Calculated properties

r2SCAN run on BaCa3(CO3)4 (No. 155) finished: nearest neighbours (C–O) = 1.28 Å, nearest neighbours (Ca–O) = 2.29 Å, nearest neighbours (Ba–O) = 2.68 Å
r2SCAN run on Bi3O5 (No. 12) finished: wavelength (dip in reflectance) = 670 nm, reflectance (dip in reflectance) = 15 %
r2SCAN run on SrNi2Ir (R3m), 193Ir Mössbauer spectrum finished: isomer shift against Ir metal (Ir) = 2.11 mm/s
r2SCAN run on palladosilicide (Pd2Si) finished: formation energy = -0.68 eV/atom; vs measured: formation enthalpy -240 kJ/mol (298 K)
r2SCAN run on MoFe4Ir15 (No. 123) finished: sizes of spin moments (with spin-orbit coupling, Fe) = 3.24 μB
r2SCAN run on Ag4AsSe5 (No. 79) finished: states at the Fermi level per eV per atom of its element (Ag 4d) = 0.25, states at the Fermi level per eV per atom of its element (As 4s) = 0.13, states at the Fermi level per eV per atom of its element (As 4p) = 0.12, states at the Fermi level per eV per atom of its element (Se 4p) = 0.77
r2SCAN run on La2Pt3AuSn4 (P-4m2) finished: electrons per atom (filled shells, La 5d) = 2.1, band centre from the Fermi level (filled shells, La 5d) = -2.37 eV, electrons per atom (filled shells, La 4f) = 0.2, band centre from the Fermi level (filled shells, La 4f) = -1.76 eV, electrons per atom (filled shells, Pt 5d) = 9.1, band centre from the Fermi level (filled shells, Pt 5d) = -3.57 eV
r²SCAN+rVV10 run on Y6Sb5Se (No. 12) finished: electrons per atom (filled shells, Y 4d) = 2.0, electrons per atom (filled shells, Sb 5s) = 1.5, band centre from the Fermi level (filled shells, Sb 5s) = -9.62 eV, electrons per atom (filled shells, Sb 5p) = 3.9, band centre from the Fermi level (filled shells, Sb 5p) = -2.74 eV, electrons per atom (filled shells, Se 4p) = 4.7
r2SCAN run on SrPdAlSi2 (I-4m2) finished: permittivity at 633 nm (ε1) = 5.0, permittivity at 633 nm (ε2) = 15
r²SCAN+rVV10 shifted to the HSE06 gap run on defect chalcopyrite ZnIn2Te4 finished: calculated onset above band gap = 0.06 eV, onset of direct absorption at 10 per μm = 2.51 eV, direct absorption at 589 nm = 3.5 per μm, efficiency of an ideal solar cell 0.5 μm thick by direct absorption = 26.0 %
r2SCAN run on Y6Pt2Al (No. 71) finished: plasma frequency = 1.65 eV, rms Fermi velocity = 1.93 ×10⁵ m/s, resistivity times mean free path = 38.8 ×10⁻¹⁶ Ω m², lowest plasma frequency = 1.55 eV, highest plasma frequency = 1.74 eV, resistivity times mean free path along best axis = 34.8 ×10⁻¹⁶ Ω m²
r²SCAN+U run on GdYCr2O8 (No. 119) finished: electron mass (in the ab plane) = 22 m_e, electron mass (along c) = 2.1 m_e
r2SCAN run on CuMnSn2Se5 (Cmc21) finished: formation energy = -0.40 eV/atom
HSE06 run on Rb2Zn2O3 (C2/m) finished: calculated least direct gap = 3.07 eV, calculated band gap with spin-orbit coupling = 3.07 eV
r²SCAN+rVV10 run on Sr2Ag2BiSb (No. 187) finished: field gradient Vzz (Sr) = 0.32 ×10²¹ V/m², field gradient's asymmetry (Sr) = 0.00, quadrupole coupling size (Sr) = 2.32 MHz, highest NQR line (Sr) = 0.387 MHz, field gradient Vzz (Bi) = -27.2 ×10²¹ V/m², field gradient's asymmetry (Bi) = 0.00
r2SCAN run on Ca3NiPt8 (No. 166) finished: states at the Fermi level = 0.56 per eV per atom
r2SCAN run on MnPd4Au3 (No. 139) finished: colour CIELAB (L*) = 81, colour CIELAB (a*) = 1, colour CIELAB (b*) = 1, colour CIELAB (C*) = 1
r2SCAN run on Cs3CuCd2F9 (No. 12) finished: distance to the next valence band of its spin = 0.62 eV
r2SCAN run on Ru2CrGe (No. 123) finished: mean interband ε2 from 800 to 2500 nm = 31
r²SCAN+rVV10 run on Rb2AuTaS4 (No. 70) finished: electron density of states mass = 1.5 m_e, effective density of conduction states at 300 K = 4.4e+19 per cm³, distance to the next conduction band = 0.07 eV, hole mass = 1.3 m_e, hole density of states mass = 2.2 m_e, effective density of valence states at 300 K = 8.1e+19 per cm³
r2SCAN run on CeRuAsH (No. 129) finished: calculated band gap = 0.00 eV
r2SCAN run on MgZrZn11 (No. 12) finished: interband ε2 (3 eV) = 27, interband ε2 (5 eV) = 4.6
r²SCAN shifted to the HSE06 gap run on pavonite (AgBi3S5) finished: calculated onset above band gap = 0.57 eV, onset of direct absorption at 10 per μm = 2.17 eV, direct absorption at 589 nm = 8.3 per μm, efficiency of an ideal solar cell 0.5 μm thick by direct absorption = 22.6 %
HSE06 run on Sr2ScAs2 (Ibam) finished: calculated least direct gap = 0.47 eV